Relaxed structures from a DFT study of Ni(CH2CHCH2)Cp adsorbed on Ni-terminated δ-Ni2Si(100) (axes b < a < c) precovered with 22.9 Ni per nm²

They can include metastable forms and reference structures, such as a clean host or a free molecule. Learned potentials proposed many of the starting structures, and made any amorphous part.

A slab (C8H10Ni73Si24, net moment 7.5 μB), relaxed in rev-vdW-DF2 with the first 32 atoms held:
115
Lattice="10.2355 0 0 -0.551 10.2207 0 0 0 25" pbc="T T F"
Ni 0.311 1.679 6
Ni 7.85 4.234 6
Ni 5.154 6.789 6
Ni 2.457 9.344 6
Ni 4.737 0.949 6.646
Ni 2.041 3.504 6.646
Ni 9.58 6.059 6.646
Ni 6.883 8.614 6.646
Si 9.008 0.055 6.872
Si 6.311 2.61 6.872
Si 3.615 5.165 6.872
Si 0.918 7.72 6.872
Si 2.542 1.332 7.232
Si -0.155 3.887 7.232
Si 7.384 6.443 7.232
Si 4.687 8.998 7.232
Ni 8.507 2.226 7.459
Ni 5.81 4.782 7.459
Ni 3.114 7.337 7.459
Ni 0.417 9.892 7.459
Ni 6.777 0.401 8.104
Ni 4.081 2.956 8.104
Ni 1.384 5.511 8.104
Ni 8.923 8.067 8.104
Ni 0.762 2.154 8.508
Ni 8.3 4.709 8.508
Ni 5.604 7.264 8.508
Ni 2.907 9.819 8.508
Ni 9.268 0.329 9.154
Ni 6.571 2.884 9.154
Ni 3.874 5.439 9.154
Ni 1.178 7.994 9.154
Si 4.98 1.204 9.36
Si 2.287 3.765 9.358
Si 9.824 6.315 9.364
Si 7.121 8.865 9.358
Si 8.77 2.504 9.73
Si 0.678 10.169 9.729
Si 6.073 5.045 9.752
Si 3.363 7.612 9.754
Ni 2.792 1.595 10.021
Ni 0.094 4.151 10.024
Ni 7.629 6.694 10.036
Ni 4.925 9.254 10.038
Ni 7.206 0.89 10.531
Ni 4.529 3.42 10.549
Ni 1.824 5.987 10.548
Ni 9.392 8.518 10.538
Ni 0.337 1.705 10.978
Ni 7.891 4.231 10.996
Ni 5.175 6.807 10.969
Ni 2.446 9.384 10.995
Ni 4.733 0.931 11.639
Ni 2.038 3.501 11.63
Ni 9.564 6.054 11.647
Ni 6.856 8.584 11.629
Si 9.009 0.054 11.748
Si 6.322 2.604 11.907
Si 3.611 5.16 11.883
Si 0.913 7.73 11.924
Ni 5.845 4.809 12.319
Ni 3.144 7.371 12.312
Si 2.598 1.381 12.418
Ni 8.548 2.245 12.427
Si -0.104 3.946 12.425
Ni 0.429 9.931 12.431
Si 7.432 6.484 12.473
Si 4.73 9.049 12.48
Ni 6.883 0.482 12.932
Ni 8.995 8.172 12.946
Ni 4.21 3.047 12.999
Ni 1.466 5.646 12.991
Ni 0.582 1.962 13.469
Ni 8.119 4.501 13.534
Ni 5.391 7.039 13.491
Ni 2.707 9.614 13.528
Ni 9.167 0.226 13.95
Ni 6.543 2.747 14.149
Ni 3.777 5.331 14.114
Ni 2.164 3.637 14.171
Ni 1.04 7.959 14.169
Ni 6.989 8.736 14.201
Ni 4.947 1.076 14.254
Ni 9.701 6.276 14.282
Ni 2.773 1.471 14.704
Ni -0.02 4.126 14.724
Ni 5.972 4.905 14.765
Ni 7.499 6.586 14.782
Ni 3.23 7.494 14.764
Ni 4.815 9.118 14.791
Ni 8.774 2.335 14.993
Ni 0.503 10.159 14.998
Ni 7.117 0.626 15.292
Ni 9.116 8.43 15.306
Ni 4.273 3.268 15.389
Ni 1.697 5.718 15.373
Ni 0.87 2.239 15.92
C 8.428 1.367 16.712
C -0.468 9.828 16.721
H 7.689 0.488 16.915
H 8.942 9.033 16.926
C 9.81 0.962 17.02
C 3.646 4.369 17.089
C 2.247 4.827 17.087
H 4.482 5.054 17.237
H 8.083 2.217 17.323
C 3.662 2.964 17.327
H 0.396 9.547 17.346
C 1.431 3.658 17.439
C 2.285 2.525 17.543
H 2.005 5.801 17.553
H 4.52 2.384 17.673
H -0.032 1.407 17.945
H 0.434 3.759 17.871
H 2.065 1.592 18.062

A slab (C8H10Ni73Si24, net moment 6.6 μB), relaxed in rev-vdW-DF2 with the first 32 atoms held:
115
Lattice="10.2355 0 0 -0.551 10.2207 0 0 0 25" pbc="T T F"
Ni 0.311 1.679 6
Ni 7.85 4.234 6
Ni 5.154 6.789 6
Ni 2.457 9.344 6
Ni 4.737 0.949 6.646
Ni 2.041 3.504 6.646
Ni 9.58 6.059 6.646
Ni 6.883 8.614 6.646
Si 9.008 0.055 6.872
Si 6.311 2.61 6.872
Si 3.615 5.165 6.872
Si 0.918 7.72 6.872
Si 2.542 1.332 7.232
Si -0.155 3.887 7.232
Si 7.384 6.443 7.232
Si 4.687 8.998 7.232
Ni 8.507 2.226 7.459
Ni 5.81 4.782 7.459
Ni 3.114 7.337 7.459
Ni 0.417 9.892 7.459
Ni 6.777 0.401 8.104
Ni 4.081 2.956 8.104
Ni 1.384 5.511 8.104
Ni 8.923 8.067 8.104
Ni 0.762 2.154 8.508
Ni 8.3 4.709 8.508
Ni 5.604 7.264 8.508
Ni 2.907 9.819 8.508
Ni 9.268 0.329 9.154
Ni 6.571 2.884 9.154
Ni 3.874 5.439 9.154
Ni 1.178 7.994 9.154
Si 4.97 1.2 9.345
Si 2.285 3.76 9.364
Si 9.822 6.333 9.396
Si 7.133 8.86 9.352
Si 8.768 2.517 9.708
Si 6.078 5.06 9.745
Si 3.379 7.591 9.747
Si 0.665 10.166 9.759
Ni 0.1 4.17 10.009
Ni 4.94 9.246 10.02
Ni 2.769 1.581 10.05
Ni 7.627 6.696 10.065
Ni 7.258 0.858 10.512
Ni 4.503 3.458 10.514
Ni 1.834 5.987 10.574
Ni 9.364 8.531 10.551
Ni 0.263 1.757 10.987
Ni 7.893 4.241 10.995
Ni 5.182 6.785 11.009
Ni 2.5 9.33 10.964
Ni 4.703 0.91 11.597
Ni 2.035 3.479 11.641
Ni 6.883 8.608 11.622
Si 6.309 2.612 11.72
Ni 9.548 6.072 11.685
Si 8.998 0.084 11.928
Si 0.924 7.723 11.946
Si 3.628 5.147 11.953
Ni 0.466 9.969 12.216
Si -0.129 3.922 12.371
Ni 5.881 4.809 12.447
Ni 3.148 7.333 12.351
Si 4.732 9.014 12.446
Si 2.611 1.388 12.519
Ni 8.5 2.274 12.506
Si 7.459 6.563 12.56
Ni 6.82 0.509 12.895
Ni 4.202 3.044 12.905
Ni 1.454 5.568 12.992
Ni 9.067 8.251 13.014
Ni 0.557 1.952 13.512
Ni 8.12 4.545 13.505
Ni 2.661 9.541 13.486
Ni 5.427 7.016 13.563
Ni 6.444 2.757 13.928
Ni 4.785 1.027 14.13
Ni 6.982 8.816 14.148
Ni 9.062 0.357 14.162
Ni 3.905 5.236 14.209
Ni 1.084 7.845 14.203
Ni 2.262 3.585 14.262
Ni 9.681 6.224 14.293
Ni 0.064 4.015 14.667
Ni 4.791 9.108 14.746
Ni 0.491 10.032 14.655
Ni 2.633 1.405 14.824
Ni 3.291 7.416 14.799
Ni 7.459 6.729 14.968
Ni 8.527 2.528 15.09
Ni 6.093 4.777 15.107
Ni 6.873 0.751 15.276
Ni 4.44 3.057 15.314
Ni 1.71 5.71 15.288
Ni 9.142 8.464 15.377
Ni 8.437 4.812 15.917
C 7.566 1.818 16.937
C 7.598 3.302 16.95
C 6.173 3.775 16.935
C 6.179 1.398 17.039
C 5.32 2.588 17.021
C 8.066 6.62 17.015
H 7.054 7.031 17.186
C 9.139 7.602 17.204
C 8.923 8.986 17.305
H 8.384 1.258 17.395
H -0.094 7.205 17.399
H 7.901 9.36 17.412
H 5.851 0.479 17.533
H 5.896 4.669 17.508
H 4.383 2.6 17.597
H 8.261 3.702 17.744
H 8.205 5.748 17.691
H -0.514 9.642 17.657

A slab (C8H10Ni73Si24, net moment 6.7 μB), relaxed in rev-vdW-DF2 with the first 32 atoms held:
115
Lattice="10.2355 0 0 -0.551 10.2207 0 0 0 25" pbc="T T F"
Ni 0.311 1.679 6
Ni 7.85 4.234 6
Ni 5.154 6.789 6
Ni 2.457 9.344 6
Ni 4.737 0.949 6.646
Ni 2.041 3.504 6.646
Ni 9.58 6.059 6.646
Ni 6.883 8.614 6.646
Si 9.008 0.055 6.872
Si 6.311 2.61 6.872
Si 3.615 5.165 6.872
Si 0.918 7.72 6.872
Si 2.542 1.332 7.232
Si -0.155 3.887 7.232
Si 7.384 6.443 7.232
Si 4.687 8.998 7.232
Ni 8.507 2.226 7.459
Ni 5.81 4.782 7.459
Ni 3.114 7.337 7.459
Ni 0.417 9.892 7.459
Ni 6.777 0.401 8.104
Ni 4.081 2.956 8.104
Ni 1.384 5.511 8.104
Ni 8.923 8.067 8.104
Ni 0.762 2.154 8.508
Ni 8.3 4.709 8.508
Ni 5.604 7.264 8.508
Ni 2.907 9.819 8.508
Ni 9.268 0.329 9.154
Ni 6.571 2.884 9.154
Ni 3.874 5.439 9.154
Ni 1.178 7.994 9.154
Si 4.969 1.208 9.359
Si 2.293 3.756 9.372
Si 9.811 6.332 9.398
Si 7.133 8.854 9.369
Si 8.78 2.499 9.707
Si 3.369 7.606 9.723
Si 6.066 5.064 9.767
Si 0.676 10.168 9.762
Ni 0.114 4.173 9.992
Ni 4.943 9.262 10.011
Ni 2.774 1.581 10.071
Ni 7.609 6.687 10.087
Ni 7.242 0.861 10.518
Ni 4.499 3.444 10.534
Ni 9.367 8.529 10.54
Ni 1.844 5.99 10.583
Ni 7.934 4.221 10.937
Ni 0.306 1.77 10.982
Ni 5.127 6.855 10.99
Ni 2.521 9.332 10.978
Ni 4.713 0.947 11.63
Ni 6.892 8.573 11.647
Si 6.328 2.623 11.748
Ni 2.066 3.501 11.663
Ni 9.523 6.08 11.683
Si 9.012 0.066 11.864
Si 0.923 7.734 11.9
Si 3.629 5.182 11.95
Ni 0.498 10.001 12.242
Si -0.102 3.915 12.341
Ni 5.92 4.878 12.259
Ni 8.527 2.235 12.428
Ni 3.116 7.347 12.422
Si 4.722 9.029 12.409
Si 2.65 1.443 12.572
Si 7.517 6.613 12.778
Ni 6.849 0.475 12.921
Ni 4.256 3.138 12.982
Ni 1.397 5.593 13.007
Ni 9.121 8.292 13.001
Ni 8.148 4.501 13.374
Ni 0.581 1.99 13.527
Ni 5.42 7.055 13.539
Ni 2.693 9.595 13.508
Ni 6.522 2.786 13.943
Ni 9.135 0.314 14.101
Ni 4.846 1.099 14.168
Ni 3.818 5.343 14.2
Ni 1.068 7.866 14.165
Ni 7.061 8.766 14.17
Ni 2.261 3.645 14.323
Ni 9.508 6.284 14.331
Ni 0.034 4.092 14.652
Ni 6.079 5.007 14.73
Ni 4.857 9.158 14.705
Ni 0.558 10.079 14.706
Ni 2.704 1.484 14.864
Ni 3.282 7.521 14.859
Ni 8.635 2.446 14.99
Ni 6.955 0.758 15.285
Ni 1.641 5.796 15.296
Ni 4.596 3.184 15.381
Ni 7.345 6.872 15.436
Ni 9.222 8.468 15.417
Ni 8.193 4.671 15.733
C 7.59 2.085 16.941
C 7.262 3.536 16.993
C 6.343 1.345 17.068
C 5.238 2.316 17.134
C 5.781 3.635 17.07
C 7.64 7.506 17.285
C 9.51 9.225 17.263
H 8.52 1.73 17.395
C 9.033 7.9 17.368
H 6.903 8.31 17.418
H 8.816 10.061 17.369
H 5.293 4.525 17.473
H 0.316 9.438 17.516
H 6.263 0.383 17.587
H 4.276 2.057 17.584
H 9.76 7.102 17.561
H 7.831 4.123 17.751
H 7.373 6.589 17.832

A slab (C8H10Ni73Si24, net moment 6.8 μB), relaxed in rev-vdW-DF2 with the first 32 atoms held:
115
Lattice="10.2355 0 0 -0.551 10.2207 0 0 0 25" pbc="T T F"
Ni 0.311 1.679 6
Ni 7.85 4.234 6
Ni 5.154 6.789 6
Ni 2.457 9.344 6
Ni 4.737 0.949 6.646
Ni 2.041 3.504 6.646
Ni 9.58 6.059 6.646
Ni 6.883 8.614 6.646
Si 9.008 0.055 6.872
Si 6.311 2.61 6.872
Si 3.615 5.165 6.872
Si 0.918 7.72 6.872
Si 2.542 1.332 7.232
Si -0.155 3.887 7.232
Si 7.384 6.443 7.232
Si 4.687 8.998 7.232
Ni 8.507 2.226 7.459
Ni 5.81 4.782 7.459
Ni 3.114 7.337 7.459
Ni 0.417 9.892 7.459
Ni 6.777 0.401 8.104
Ni 4.081 2.956 8.104
Ni 1.384 5.511 8.104
Ni 8.923 8.067 8.104
Ni 0.762 2.154 8.508
Ni 8.3 4.709 8.508
Ni 5.604 7.264 8.508
Ni 2.907 9.819 8.508
Ni 9.268 0.329 9.154
Ni 6.571 2.884 9.154
Ni 3.874 5.439 9.154
Ni 1.178 7.994 9.154
Si 2.275 3.752 9.299
Si 4.975 1.207 9.364
Si 9.826 6.315 9.371
Si 7.134 8.872 9.371
Si 8.763 2.505 9.737
Si 6.078 5.057 9.74
Si 3.378 7.614 9.73
Si 0.671 10.162 9.76
Ni 2.774 1.578 10.042
Ni 0.082 4.145 10.037
Ni 7.641 6.702 10.03
Ni 4.941 9.268 10.016
Ni 4.537 3.412 10.517
Ni 1.815 6.004 10.53
Ni 7.237 0.874 10.556
Ni 9.37 8.534 10.562
Ni 0.3 1.718 10.989
Ni 7.867 4.253 10.996
Ni 5.179 6.821 10.971
Ni 2.503 9.339 10.983
Ni 2.028 3.497 11.537
Ni 4.693 0.953 11.648
Ni 9.594 6.02 11.658
Ni 6.883 8.605 11.655
Si 3.619 5.168 11.768
Si 9.004 0.061 11.911
Si 6.314 2.614 11.86
Si 0.933 7.726 11.91
Ni 0.463 9.943 12.292
Ni 8.524 2.265 12.424
Ni 5.852 4.829 12.378
Si 7.462 6.483 12.415
Ni 3.163 7.364 12.409
Si 4.718 9.058 12.397
Si 2.583 1.444 12.541
Si -0.051 3.934 12.557
Ni 4.204 3.087 12.933
Ni 6.831 0.504 12.969
Ni 1.508 5.631 12.953
Ni 9.049 8.15 12.987
Ni 0.514 1.903 13.525
Ni 8.145 4.508 13.527
Ni 5.465 7.106 13.456
Ni 2.705 9.636 13.513
Ni 2.142 3.61 13.984
Ni 3.804 5.345 13.964
Ni 6.428 2.831 14.099
Ni 9.149 0.229 14.153
Ni 1.164 7.843 14.162
Ni 4.813 1.159 14.297
Ni 9.803 6.159 14.299
Ni 7.038 8.777 14.325
Ni 7.599 6.609 14.693
Ni 4.829 9.203 14.681
Ni 0.581 10.016 14.746
Ni 2.63 1.494 14.894
Ni 8.614 2.409 14.89
Ni 5.945 5.022 14.858
Ni 3.382 7.454 14.901
Ni 0.043 4.009 15.007
Ni 6.978 0.708 15.274
Ni 9.241 8.321 15.292
Ni 4.233 3.308 15.366
Ni 1.78 5.698 15.38
Ni 1.965 3.367 16.336
C 4.823 5.27 16.51
C 3.731 6.288 16.53
H 8.543 2.432 16.633
C 9.193 3.393 16.586
H 5.874 5.633 16.692
H 4.017 7.353 16.744
H 8.555 4.245 16.854
H 0.638 1.188 17.011
C 4.34 4.098 17.238
C 2.607 5.693 17.25
C 0.147 3.253 17.43
C 0.944 2.097 17.543
H 5.009 3.384 17.727
C 3.002 4.372 17.726
H 1.855 6.297 17.769
H 0.287 4.06 18.158
H 1.552 1.935 18.436
H 2.639 3.961 18.672

A slab (C8H10Ni73Si24, net moment 8.3 μB), relaxed in rev-vdW-DF2 with the first 32 atoms held:
115
Lattice="10.2355 0 0 -0.551 10.2207 0 0 0 25" pbc="T T F"
Ni 0.311 1.679 6
Ni 7.85 4.234 6
Ni 5.154 6.789 6
Ni 2.457 9.344 6
Ni 4.737 0.949 6.646
Ni 2.041 3.504 6.646
Ni 9.58 6.059 6.646
Ni 6.883 8.614 6.646
Si 9.008 0.055 6.872
Si 6.311 2.61 6.872
Si 3.615 5.165 6.872
Si 0.918 7.72 6.872
Si 2.542 1.332 7.232
Si -0.155 3.887 7.232
Si 7.384 6.443 7.232
Si 4.687 8.998 7.232
Ni 8.507 2.226 7.459
Ni 5.81 4.782 7.459
Ni 3.114 7.337 7.459
Ni 0.417 9.892 7.459
Ni 6.777 0.401 8.104
Ni 4.081 2.956 8.104
Ni 1.384 5.511 8.104
Ni 8.923 8.067 8.104
Ni 0.762 2.154 8.508
Ni 8.3 4.709 8.508
Ni 5.604 7.264 8.508
Ni 2.907 9.819 8.508
Ni 9.268 0.329 9.154
Ni 6.571 2.884 9.154
Ni 3.874 5.439 9.154
Ni 1.178 7.994 9.154
Si 4.977 1.207 9.361
Si 2.29 3.757 9.361
Si 9.821 6.325 9.373
Si 7.131 8.868 9.353
Si 8.761 2.508 9.714
Si 6.076 5.054 9.738
Si 3.378 7.6 9.742
Si 0.672 10.168 9.757
Ni 2.779 1.583 10.048
Ni 0.096 4.158 10.003
Ni 4.94 9.258 10.013
Ni 7.625 6.696 10.05
Ni 4.54 3.427 10.537
Ni 9.367 8.533 10.535
Ni 7.228 0.892 10.552
Ni 1.829 5.984 10.553
Ni 0.277 1.745 10.989
Ni 7.863 4.222 10.992
Ni 5.184 6.792 10.988
Ni 2.508 9.348 10.975
Ni 4.721 0.938 11.632
Ni 2.037 3.468 11.633
Ni 6.874 8.617 11.619
Ni 9.547 6.05 11.652
Si 9.001 0.075 11.873
Si 6.32 2.627 11.911
Si 3.627 5.149 11.872
Si 0.921 7.715 11.898
Ni 0.466 9.952 12.247
Ni 3.136 7.333 12.345
Si -0.127 3.908 12.369
Si 4.721 9.028 12.406
Si 2.614 1.392 12.523
Ni 8.517 2.248 12.51
Ni 5.854 4.837 12.467
Si 7.446 6.553 12.512
Ni 4.203 3.063 12.933
Ni 6.832 0.512 12.979
Ni 1.449 5.563 12.959
Ni 9.068 8.209 12.962
Ni 0.565 1.92 13.519
Ni 8.1 4.528 13.469
Ni 5.393 7.046 13.514
Ni 2.686 9.58 13.497
Ni 9.116 0.247 14.111
Ni 3.813 5.3 14.129
Ni 7.01 8.758 14.13
Ni 4.826 1.119 14.241
Ni 6.496 2.824 14.16
Ni 2.217 3.592 14.247
Ni 1.08 7.842 14.165
Ni 9.684 6.194 14.266
Ni 0.029 4.001 14.669
Ni 4.808 9.165 14.69
Ni 0.514 10.001 14.714
Ni 2.631 1.41 14.847
Ni 3.28 7.475 14.8
Ni 7.465 6.644 14.933
Ni 8.708 2.338 15.098
Ni 5.918 4.94 15.156
Ni 6.955 0.644 15.349
Ni 4.315 3.183 15.279
Ni 1.672 5.738 15.264
Ni 9.145 8.328 15.324
Ni 8.273 4.572 15.83
H 5.796 7.77 16.648
C 6.502 6.944 16.722
C 7.934 7.08 16.914
C 8.768 1.831 17.004
H 9.502 1.018 17.085
C 6.099 5.586 17.073
C 7.378 1.455 17.203
H 8.423 8.036 17.205
C 6.894 0.135 17.289
H 6.66 2.264 17.365
H 5.094 5.363 17.448
H 9.105 2.743 17.518
C 8.413 5.799 17.454
H 7.043 9.536 17.454
C 7.297 4.92 17.585
H 5.321 10.186 17.637
H 9.387 5.677 17.928
H 7.274 4.024 18.204

A slab (C8H10Ni73Si24, net moment 7 μB), relaxed in rev-vdW-DF2 with the first 32 atoms held:
115
Lattice="10.2355 0 0 -0.551 10.2207 0 0 0 25" pbc="T T F"
Ni 0.311 1.679 6
Ni 7.85 4.234 6
Ni 5.154 6.789 6
Ni 2.457 9.344 6
Ni 4.737 0.949 6.646
Ni 2.041 3.504 6.646
Ni 9.58 6.059 6.646
Ni 6.883 8.614 6.646
Si 9.008 0.055 6.872
Si 6.311 2.61 6.872
Si 3.615 5.165 6.872
Si 0.918 7.72 6.872
Si 2.542 1.332 7.232
Si -0.155 3.887 7.232
Si 7.384 6.443 7.232
Si 4.687 8.998 7.232
Ni 8.507 2.226 7.459
Ni 5.81 4.782 7.459
Ni 3.114 7.337 7.459
Ni 0.417 9.892 7.459
Ni 6.777 0.401 8.104
Ni 4.081 2.956 8.104
Ni 1.384 5.511 8.104
Ni 8.923 8.067 8.104
Ni 0.762 2.154 8.508
Ni 8.3 4.709 8.508
Ni 5.604 7.264 8.508
Ni 2.907 9.819 8.508
Ni 9.268 0.329 9.154
Ni 6.571 2.884 9.154
Ni 3.874 5.439 9.154
Ni 1.178 7.994 9.154
Si 2.272 3.753 9.306
Si 4.979 1.206 9.371
Si 9.826 6.311 9.367
Si 7.13 8.875 9.377
Si 8.761 2.501 9.746
Si 6.074 5.06 9.732
Si 3.378 7.616 9.737
Si 0.677 10.159 9.751
Ni 2.784 1.583 10.033
Ni 0.075 4.136 10.049
Ni 7.641 6.707 10.024
Ni 4.938 9.266 10.03
Ni 4.543 3.416 10.526
Ni 1.819 5.999 10.518
Ni 7.223 0.873 10.565
Ni 9.372 8.537 10.557
Ni 0.332 1.697 10.979
Ni 7.847 4.272 10.989
Ni 5.187 6.814 10.975
Ni 2.496 9.355 10.99
Ni 2.029 3.503 11.545
Ni 9.594 6.016 11.648
Ni 4.703 0.959 11.661
Ni 6.879 8.61 11.666
Si 3.623 5.173 11.772
Si 9.009 0.061 11.885
Si 6.311 2.621 11.876
Si 0.934 7.723 11.895
Ni 8.547 2.278 12.347
Ni 0.457 9.922 12.329
Ni 5.843 4.824 12.408
Si 7.453 6.474 12.406
Ni 3.176 7.384 12.4
Si 4.732 9.077 12.42
Si 2.575 1.434 12.504
Si -0.04 3.948 12.585
Ni 1.527 5.659 12.93
Ni 6.853 0.526 13.011
Ni 4.171 3.087 12.953
Ni 9.037 8.129 12.975
Ni 0.511 1.885 13.513
Ni 8.143 4.484 13.524
Ni 5.459 7.105 13.465
Ni 2.709 9.644 13.526
Ni 2.073 3.632 13.991
Ni 3.785 5.358 13.971
Ni 9.168 0.18 14.112
Ni 6.404 2.836 14.103
Ni 1.164 7.846 14.154
Ni 4.806 1.161 14.315
Ni 9.809 6.13 14.259
Ni 7.041 8.752 14.337
Ni 7.604 6.576 14.685
Ni 4.842 9.211 14.695
Ni 8.602 2.372 14.811
Ni 0.592 10.016 14.792
Ni 2.608 1.524 14.87
Ni 5.92 5.022 14.881
Ni 3.375 7.458 14.912
Ni -0.021 3.998 15.096
Ni 6.997 0.706 15.344
Ni 9.256 8.285 15.276
Ni 4.2 3.318 15.374
Ni 1.74 5.712 15.39
Ni 1.954 3.412 16.31
C 4.795 5.266 16.541
C 3.738 6.312 16.56
C 8.346 1.642 16.679
C 8.776 3.027 16.729
H 5.857 5.593 16.722
H 4.045 7.373 16.753
H 7.997 3.786 16.866
H 9.09 0.89 16.967
H 7.333 1.456 17.13
C -0.097 3.462 17.056
C 4.269 4.1 17.252
C 2.587 5.751 17.257
H 0.517 2.638 17.497
H 4.906 3.363 17.748
H -0.075 4.374 17.667
C 2.926 4.408 17.714
H 1.84 6.373 17.762
H 2.503 3.968 18.624
